{"compound": "Cs2NiTeO6", "space_group": "P-3m1", "method": "r²SCAN", "volume [Å³ per atom]": 18.3}
{"compound": "LaLuCu₂O₆", "space_group": "R32, No. 155", "system": "at 12 GPa", "method": "r²SCAN", "volume [Å³ per atom]": 10.4}
{"compound": "VS", "space_group": "Pnma, No. 62", "method": "MGGAC", "density of states within about 0.2 eV of the Fermi level [states/eV per atom]": 0.839}
{"compound": "Ca₅Mg", "space_group": "C2/m, No. 12", "method": "r²SCAN", "elastic Debye temperature [K]": 228.2}
{"compound": "ZrS₂", "system": "2D form", "method": "rSCAN", "ionization potential [eV]": 6.86}
{"compound": "Al₂Te₃", "space_group": "I4₁md, No. 109", "system": "cell parameters taken from Ga₂Te₃", "lab value": "unstrained Al2Te3 (hexagonal, P63mc): band gap = 2.3 eV", "method": "HSE", "theoretical smallest direct gap [eV]": 2.600}
{"compound": "Mg₂NiGaO₆", "space_group": "R3, No. 146", "system": "cell parameters taken from Mg₂PtGaO₆", "method": "GGA-PBEsol", "net moment [μB per atom]": 0.10}
{"compound": "C₁₀H₁₄O₄Pt", "space_group": "P1̄, No. 2", "system": "+1% (001) biaxial strain, out-of-plane dimension fixed", "method": "rVV10", "energy relative to the unstrained cell [meV/atom]": 0.192, "mean in-plane stress, positive in tension [GPa]": 0.314}
{"compound": "Sc2Rh4ZnAl", "space_group": "R-3m", "system": "on the lattice of Sc2Rh4ZnSn", "method": "PET-OMat-S (machine-learned potential)", "bulk modulus [GPa]": 122}
{"compound": "CsRb₂MnO₄", "space_group": "I4̄2m, No. 121", "method": "LAK", "net moment [μB per atom]": 0.25}
{"compound": "HfAl₂F₈", "space_group": "C2/m, No. 12", "method": "evGW@r²SCAN", "theoretical smallest direct gap [eV]": 7.678}
{"compound": "C3H7NO2", "space_group": "P-1", "method": "HSE06+D3", "lattice constant a [Å]": 4.978, "lattice constant b [Å]": 6.891, "density [g/cm³]": 1.265, "mean distance to the nearest neighbour [Å]": 1.114, "shortest distance from H to its first shell of neighbours [Å]": 1.012, "longest distance from H to its first shell of neighbours [Å]": 1.092}